Calculated properties

r²SCAN gives AgMg2InSe4 (Cm) a density ρ of 4.50 g/cm^3, an energy relative to competing phases of 27 meV per atom and a cohesive energy per atom of 3.33 eV atom⁻¹.
r2SCAN+D4 predicts that TaMoTe4 (Pmn21) has a smallest principal value of the plasma frequency tensor of 1.28 eV, an ωp (maximum over directions) of 3.14 eV, an ωp,a of 3.14 eV, a b-axis plasma frequency of 1.92 eV, a plasma frequency along the c axis of 1.28 eV and a root-mean-square band velocity at EF of 3.67 10⁵ m/s.
optB86b-vdW predicts that SnIrSe (P2₁/c, no. 14) has a density ρ of 10.53 g/cm^3 and an energy relative to competing phases of 0 meV per atom.
r²SCAN predicts that WCr (Cmmm, no. 65) has a V/N of 14 Å3/atom.
r²SCAN gives KSr₂BiF₈(112) (I4/mmm, no. 139) an ionisation energy of 7.3 eV.
r2SCAN+rVV10 gives orthorhombic LiGaSe₂ an energy of the next band above the CBM at the same k-point, relative to the CBM of 0.55 eV, a closest approach in energy of the top valence band to the next lower band around the VBM of 0.03 eV, an effective hole mass mh* along the direction of smallest mass of 0.44 m_0, a maximum eigenvalue of the hole effective-mass tensor of 2.04 m_0, an abs(Ev↑ − Ev↓) of 0.00 eV and an energy separation between the highest and second-highest valence bands at the VBM k-point of 0.11 eV.
HSE06 gives Sr3Ta2O8 (C2/c) a ΔEf of -3.1 eV atom⁻¹.
LDA predicts that gamma-Nb₄N₃ (I4/mmm, no. 139) has a density ρ of 8.56 g/cm^3, an energy relative to competing phases of 43 meV per atom and a density of states at the Fermi level of 0.39 per eV per atom. When NbN0.75 (alloy, tetragonal, I4/mmm) is measured, the density is 8.32 g/cm³ (300 K, 42.9 at.% N).
r2SCAN+rVV10 predicts that Th₂OsI (R3̄m, no. 166) has a magnetic moment per atom of 0.0 Bohr magnetons per atom.
HSE06 gives BaBe₂N₂ (I4/mcm, no. 140) a calculated band gap Eg of 2.3 eV.
r2SCAN+rVV10 gives La₂Ni₂In (P4/mbm, no. 127) a B0 of 70 GPa.
r²SCAN predicts that UTi₄N₄ (I4/m, no. 87) has a V/N of 12 Å3/atom.